{"compound": "hexagonal Nb3V2TaN6", "space_group": "P-62m", "system": "(10-10) slab, 8.7 Å film", "method": "MS2", "density of states within about 0.2 eV of the Fermi level [states/eV per atom]": 0.617}
{"compound": "trigonal FeLiSSe", "space_group": "P3m1", "system": "(11-20) slab, 8.8 Å film", "method": "GGA-PBEsol", "remark": "doubtful", "density of states within about 0.2 eV of the Fermi level [states/eV per atom]": 0.733}
{"compound": "tetragonal GaAl2As3", "space_group": "I-4m2", "system": "(100) slab, 4.0 Å film", "method": "GGA-PBEsol", "electron affinity [eV]": 3.79}
{"compound": "orthorhombic barium chloride", "system": "Te_Cl defect (12-fold site), 6.25% Te", "method": "GGA-PBEsol", "lattice constant a [Å]": 7.693, "lattice constant b [Å]": 4.704, "lattice constant c [Å]": 9.736, "mean distance from the doped site to its 12 nearest neighbours [Å]": 3.611, "change in volume per atom [%]": 3.448}
{"compound": "monoclinic SnGeSi", "space_group": "Pm", "system": "neutral V_Sn defect (next to 2 Ge, 1 Si and 1 Sn), 24-atom cell, from the pure elements", "method": "LDA", "remark": "doubtful: it includes the strain energy of another functional's geometry", "defect formation energy [eV]": 2.84}
{"compound": "zircon-type scandium orthophosphate", "system": "(110) slab, 9.4 Å film", "method": "PW91", "ionization energy [eV]": 7.90}
{"compound": "trigonal Sn3HfS8", "space_group": "P-3m1", "system": "2D sheet, 2 layers", "method": "r2SCAN+D3(BJ)", "theoretical band gap [eV]": 1.24}
{"compound": "Ti2CN", "space_group": "P4/mmm", "system": "(110) surface, 6.4 Å film", "method": "LDA", "density of states within about 0.2 eV of the Fermi level [states/eV per atom]": 0.316}